Zn3BeS4 (space group I-42m); a fit to the RPA's screening (on r²SCAN's bands); inverse screening length 1.30 Å⁻¹
LuAP perovskite; a fit to the RPA's screening (on r²SCAN's bands); inverse screening length 1.52 Å⁻¹
Ba₂TiO₄ (barium orthotitanate) (space group P2₁/c); a fit to the RPA's screening (on r²SCAN's bands); inverse screening length 1.35 Å⁻¹
MgCd2S3 (space group Cmc21); a fit to the RPA's screening (on r²SCAN's bands); inverse screening length 1.22 Å⁻¹
MgHfO₃ (magnesium hafnate) (space group R3̄); a fit to the RPA's screening (on r²SCAN's bands); inverse screening length 1.45 Å⁻¹
CdZn₃S₄ (space group P4̄3m); a fit to the RPA's screening (on r²SCAN's bands); inverse screening length 1.27 Å⁻¹
yellow-phase rubidium lead triiodide; a fit to the RPA's screening (on r²SCAN's bands); inverse screening length 1.13 Å⁻¹
AlN (aluminum nitride); a fit to the RPA's screening (on r²SCAN's bands); inverse screening length 1.38 Å⁻¹